DFT results

Compound	Space group	Theory	Remark	Formation energy from the elements [eV atom⁻¹]
CdZnMg4O6	#12	HSE06	-	-2.26
Fe3GaAl2	P4/mmm	r2SCAN	doubtful: it relaxed to a cell whose proportions differ from the given one's by over 8%	-0.09
Al4Ti	#166	HSE06	-	-0.12
Heusler Rh2MnGe	#225	r2SCAN	-	-0.59
Rh4NiAu	P4/mmm	GAM	-	0.11
TaScN2	#160	SevenNet-0 (machine-learned potential)	-	-1.57
Zn3Ba2	#71	mBEEF	doubtful: it includes the strain energy of another functional's geometry	-0.22
Ta3CN2	Amm2	RPA@r2SCAN	-	-0.95